ordered BaSe0.8Te0.2 (1 0 0) surface [Immm], 9.4 Å film by PET-OMAD-S (machine-learned potential) → specific surface energy 0.56 J/m2
BaRuIrGe2 [I-4m2], (100) surface, 4.3 Å film by DFT-HSE06 (remark: doubtful: it includes the strain energy of another functional's geometry) → specific surface energy 1.48 J/m2
cobalt selenide (Co5Se8) [I-4m2], neutral O interstitial, 26-atom cell by r²SCAN+rVV10 → DOS within ~0.4 eV of E_F 0.586 states/eV per atom
intermetallic PdSn (10-10) surface [P63/mmc], 14.1 Å film by r²SCAN+rVV10 → specific surface energy 1.24 J/m2
Pt3Ni5Ge3Si5 [Cm], Ru incorporated on the Ni sublattice (next to 3 Ge, 3 Ni, 1 Pt and 3 Si), 1 in 10 by DFT-PBEsol → ΔE_sub -0.13 eV
yttrium iron germanide (YFeGe) [I4/mmm], (1 0 0) surface, 6.0 Å film by PBEsol+DMFT → calculated E_g 0.00 eV
intermetallic Ni2AgIn2 (0001) surface [P-3m1], 10.4 Å film by DFT-PBEsol → E_vac − E_F 4.27 eV
intermetallic LaNiBi (1 1 0) surface [F-43m], 9.4 Å film by DFT-HSE06 (remark: doubtful: it includes the strain energy of another functional's geometry) → specific surface energy 0.94 J/m2
intermetallic Mg6AuGa (1 0 0) surface [I4/mmm], 4.9 Å film by DFT-r2SCAN → specific surface energy 0.68 J/m2
LaAuAsH [P3m1] by WC (remark: doubtful: the gap is so narrow that the bands may be inverted) → CBM effective mass 0.65 m_0
Sr2Bi2O2Te3 [C2/m] by DFT-r2SCAN → lattice constant a 14.43 Å, lattice parameter b 4.297 Å, c-axis length 9.746 Å
manganese nickel nitride (MnNiN2) [I-42d], (1 1 0) surface, 9.0 Å film by DFT-HSE06 → E_vac − E_F 5.04 eV
YHBrI, neutral Br vacancy in a sheet, 36-atom cell by DFT-HSE06 → calculated width of the largest electronic gap close to E_F 2.293 eV, calculated occupied-unoccupied gap 1.382 eV, net μ_spin per cell 1 Bohr magnetons
Ga2Al3BN6 [R3], neutral Al vacancy, 48-atom cell, from the pure elements by DFT-PBEsol → defect formation enthalpy ΔH_f 8.94 eV
intermetallic Ca2Pd6Sn [P-3], neutral Ca antisite on the Pd site, 27-atom cell, from the pure elements by DFT-r2SCAN → defect formation enthalpy ΔH_f 0.19 eV
CsSnBi [P63mc], (10-10) surface, 7.9 Å film by DFT-PBEsol → specific surface energy 0.41 J/m2
CaFe2SiP [I4mm] by DFT-r2SCAN → DOS within ~0.4 eV of E_F 0.712 states/eV per atom
lanthanum antimonide (LaSb) [P4/mmm], (1 1 0) surface, 17.5 Å film by r²SCAN+rVV10 (remark: doubtful: it includes the strain energy of another functional's geometry) → specific surface energy 0.87 J/m2
LaSc2NO2 [P-3m1] by DFT-r2SCAN → lattice constant a 3.238 Å, c-axis length 8.525 Å
Ga2Al2As3Sb [P3m1], neutral vacant As site (next to 1 Al and 3 Ga), 32-atom cell, from the pure elements by DFT-PBEsol (remark: doubtful) → defect formation enthalpy ΔH_f 2.76 eV
In2Al3As3Sb2 [Imm2], P incorporated on the Sb sublattice (next to 4 Al), 1 in 10 by DFT-HSE06 → calculated width of the largest electronic gap close to E_F 1.067 eV, calculated occupied-unoccupied gap 1.067 eV
strontium calcium bismuth oxide (SrCaBi2O6) [R3] by DFT-PBEsol (remark: doubtful) → relative permittivity ε_r (electronic contribution, averaged over directions) 8.045, zero-frequency electronic refractive index (directional average) 2.836
intermetallic CaPdIn [P31m], neutral vacant Pd site (next to 3 Ca and 6 In), 27-atom cell by DFT-r2SCAN → DOS within ~0.4 eV of E_F 0.465 states/eV per atom
P2S7 [P-1], neutral S vacancy (site 1 of 7), 36-atom cell, P-rich by TM (remark: doubtful: it includes the strain energy of another functional's geometry) → defect formation enthalpy ΔH_f 1.30 eV